Simulation summary

Mn2FeRuN4 (P1) | DFT-HSE06 | calculated band gap: 0.00 eV
C14H16N2O2 (P2_1) | DFT-HSE06 | calculated band gap: 4.22 eV
Tl3Ce2ScS6 (C2/m) | DFT-HSE06 | calculated band gap: 2.08 eV
Sr2GaAlTe5 (Cmc2_1) | DFT-HSE06 | calculated band gap: 1.25 eV
spinel Yb2MgSe4 | DFT-HSE06 | calculated band gap: 1.62 eV
C13H8F2N4S (C2/c) | DFT-HSE06 | calculated band gap: 2.20 eV
Li4DyHo3S8 (R-3m) | DFT-HSE06 (remark: 4f levels left out) | calculated band gap: 2.87 eV
YAg (Cmcm) | DFT-r2SCAN | calculated band gap: 0.00 eV; vs expt.: YAg (B2 (CsCl type), Pm-3m): band gap = 0 eV (a metal, no gap)